With harmonic transition-state theory on r2SCAN+rVV10//rev-vdW-DF2, we obtain for the reaction MoCp(CO)2(NO)* + O* → Mo(cyclo[CCHCHCHCH])(CO)2(NO)* + OH* on Mo(321) (remark: the same calculation in rev-vdW-DF2 missed its lab check on barriers; an adsorbate's ring lies on the surface, and has nearly left its metal) a base-10 logarithm of the per-site reverse rate constant in s⁻¹ at 300 °C and unit coverages of -3.7.
With harmonic transition-state theory on rev-vdW-DF2, we obtain for the reaction H2O* + O* → 2 OH* on Ni-terminated δ-Ni2Si(100) (axes b < a < c) precovered with 15.3 Si per nm² (1.05 nm² cell) (remark: this method missed its lab check on clean surfaces' barriers) a base-10 logarithm of the per-site reverse rate constant in s⁻¹ at 300 °C and unit coverages of 10.2.
With harmonic transition-state theory on r2SCAN+rVV10//rev-vdW-DF2, we obtain for the reaction HI* → H* + I* on Rh(111) precovered with 11.9 F per nm² (1.01 nm² cell) (remark: the same calculation in rev-vdW-DF2 missed its lab check on clean surfaces' barriers; no saddle, as the path falls straight to the products; the slab's lower magnetic state isn't used) a base-10 logarithm of the per-site reverse rate constant in s⁻¹ at 300 °C and unit coverages of 7.6.
Calculations on the CH<sub>3</sub>CHCHC* → CH<sub>2</sub>CHCHC* + H* step on the (101) face of Al/Cu-terminated θ-CuAl<sub>2</sub> with harmonic transition-state theory on optB88-vdW//rev-vdW-DF2 (remark: the same calculation in rev-vdW-DF2 missed its lab check on barriers; the surface itself rearranges) yield a base-10 logarithm of the per-site reverse rate constant in s⁻¹ at 300 °C and unit coverages of 4.5.